Simulation summary

## GaSnTi2 (space group I-4m2, no. 119)
PET-OMat-S (machine-learned potential) results
G_H: 57.12 GPa
E_Hill: 145.5 GPa
C11: 175.5 GPa
C12: 125.2 GPa
C13: 37.67 GPa
C33: 215.2 GPa

## ScIrZn2 (space group I4/mmm)
PET-OMAD-S (machine-learned potential) results
G_H: 61.63 GPa
E_Hill: 161.6 GPa
C11: 201.4 GPa
C12: 129.2 GPa
C13: 112.4 GPa
C33: 176.7 GPa

## Au5La (space group P4/mmm, no. 123)
PET-OMAD-S (machine-learned potential) results
G_H: 17.34 GPa
E_Hill: 49.57 GPa
C11: 116.4 GPa
C12: 114.1 GPa
C13: 106.5 GPa
C33: 180.3 GPa

## HfZrAsP (space group P63mc)
PET-OMat-S (machine-learned potential) results
G_H: 79.65 GPa
E_Hill: 199.1 GPa
C11: 205.5 GPa
C12: 82.60 GPa
C13: 98.28 GPa
C33: 227.1 GPa

## Pb2SSe (space group R-3m, no. 166)
PBEsol results
G_H: 31.55 GPa
E_Hill: 79.87 GPa
C11: 97.04 GPa
C12: 29.43 GPa
C13: 44.38 GPa

## ZrTiIr6 (space group P4/mmm)
PET-MAD-S 1.6 (machine-learned potential) results
G_H: 164.8 GPa
E_Hill: 404.8 GPa
C11: 493.9 GPa
C12: 80.55 GPa
C13: 170.3 GPa
C33: 399.6 GPa

## LaPt5P (space group P4/mmm)
PET-OMat-S (machine-learned potential) results
G_H: 35.55 GPa
E_Hill: 99.39 GPa
C11: 217.2 GPa
C12: 157.0 GPa
C13: 120.5 GPa
C33: 229.8 GPa

## As10Cu4Sn (space group R3m, no. 160)
PBEsol results
G_H: 29.61 GPa
E_Hill: 67.60 GPa
C11: 61.02 GPa
C12: -4.05 GPa
C13: 18.45 GPa
C33: 128.8 GPa

## Rb2CaBr2I2 (space group I4/mmm)
SevenNet-0 (machine-learned potential) results
G_H: 3.37 GPa
E_Hill: 9.27 GPa
C11: 28.03 GPa
C12: 6.27 GPa
C13: 5.38 GPa
C33: 23.28 GPa

## Co8N (space group Fm-3m)
MACE-MPA-0 (machine-learned potential) results
G_H: 98.71 GPa
E_Hill: 251.4 GPa
C11: 285.1 GPa
C12: 135.0 GPa
C44: 118.5 GPa
Poisson's ratio (Hill): 0.274

## SnGe3Si8 (space group P3m1)
PET-MAD-S 1.6 (machine-learned potential) results
G_H: 46.28 GPa
E_Hill: 115.7 GPa
C11: 143.9 GPa
C12: 47.24 GPa
C13: 38.08 GPa
C33: 161.3 GPa

## Cd2InGa3O8 (space group R-3m)
PET-OMAD-S (machine-learned potential) results
G_H: 56.84 GPa
E_Hill: 152.3 GPa
C11: 237.5 GPa
C12: 108.1 GPa
C13: 110.3 GPa
C33: 300.1 GPa